Formula & Symmetry & Case & Theory & Remark & Result \\
\hline
Hf$_{3}$Cr$_{2}$N$_{5}$ & I4/mmm & - & PBEsol & - & lowest q = 0 optical phonon frequency ν$_{opt}$ (minus sign if imaginary) 71.96 cm-1 \\
211 MAX phase Nb$_{2}$AlC & - & Mg-on-Al substitution (MgAl), substituted fraction x = 1/8 & r2SCAN & - & ΔE$_{sub}$ 1.03 eV \\
(010) Ca$_{6}$SeTe$_{5}$ surface & C2/m & 19.8 Å thick & r2SCAN & - & E$_{vac}$ − E$_{VBM}$ 4.60 eV \\
MnS2O6F2 & P-3 & sheet, 2 layers & r²SCAN+D3(BJ) & doubtful & orientationally averaged effective hole mass (harmonic average) 4.044 mₑ \\
(11$\bar{2}$0) CaHgO$_{2}$ surface & P6$_{3}$/mmc & 3.6 Å thick & LDA & doubtful: it includes the strain energy of another functional's geometry & specific surface energy 0.65 J/m² \\
WMoIrAg & Pmm2 & neutral Mo-on-W antisite (next to 6 Ag, 2 Ir and 4 W), 32-atom cell & HISS & - & average DOS within approximately ±0.4 eV of the Fermi level 0.553 states/eV per atom \\
chalcopyrite CdSiSb$_{2}$ & - & Ga-on-Si substitution (GaSi), substituted fraction x = 1/8 & HSE06 & doubtful & ΔE$_{sub}$ -0.14 eV \\
PtNi2Cu3 & R-3m & - & EAM (force field) & - & mean atomic volume 11.5 Å³ per atom \\
SrIn$_{6}$Ga$_{2}$ & P4/mmm & Zn-on-Ga substitution (ZnGa), substituted fraction x = 1/8 & HSE06 & - & ΔE$_{sub}$ 0.04 eV \\
skippenite (Bi2Se2Te) & R-3m & O substituting for Se, 1 in 14 & r²SCAN+D3(BJ) & doubtful: two programs disagree under rVV10 & length of lattice vector c 29.82 Å \\
(11$\bar{2}$0) CuPt-ordered InP$_{0.5}$As$_{0.5}$ surface & R3m & 4.2 Å thick & PBEsol & - & specific surface energy 0.51 J/m² \\
PdNiIn4 & Fmmm & Pb substituting for In, 1 in 16 & HSE06 & - & average DOS within approximately ±0.4 eV of the Fermi level 0.357 states/eV per atom \\